First-principles data

## Ti0.9B0.1O1.95 on a 4H-SiC substrate
r²SCAN with hybrid band edges results
remark: a learned potential made the glass; this method missed its lab check
hole barrier height: 2.131 eV

## BaHfF6 (space group Cmme), Al on Hf's site, in the growth that favours it most
r²SCAN with HSE06 band edges results
remark: further charges may be stable
midgap formation energy: -0.05 eV

## cubic YAg3Ti4O12 (space group Im-3)
DFT (r2SCAN) results
magnetic Curie temperature: 75 K

## triclinic ZnIn2Te2S2 (space group P1)
r²SCAN+rVV10 and r²SCAN results
m_pol (holes): 0.49 m_e

## a-SiNO (atomic ratio Si:N:O = 40:40:20), V_O center, average over sites
hybrid DFT (HSE06) results
remark: this method failed its lab check in oxides; a learned potential made the glass
effective correlation energy U for charge state +1: -0.32 eV

## L12 Pt3Sn (space group Pm-3m)
DFT (r2SCAN) results
lowest plasmon energy: 19.74 eV

## CuAu-ordered copper aluminum disulfide
DFT (r2SCAN) results
refractive index for light polarized perpendicular to the c axis: 2.416
n (E ∥ c): 2.493
experiment: CuAlS2 (chalcopyrite, I-42d): refractive index 2.4

## gamma-tellurium dioxide, Nb_Te center, at the allowed chemical potentials that minimize its formation energy
r²SCAN with HSE06 band edges results
remark: further charges may be stable
formation energy in the +1 charge state with the Fermi level at the valence band maximum: -0.45 eV
formation energy in the 0 charge state with the Fermi level at the valence band maximum: 2.27 eV
formation energy in the -1 charge state with the Fermi level at the valence band maximum: 4.50 eV